Computed values

| crystal | space group | functional | magnetic moment [μB/atom] |
|---|---|---|---|
| CuGeBO4 | I-4 | r2SCAN | 0.00 |